Computed values

1. PICl6 [P-421m, no. 113]: PBEsol+D3(BJ) calculated smallest direct gap 2.047 eV
2. SbH4Br [P4/nmm, no. 129]: GLLB-SC calculated smallest direct gap 5.852 eV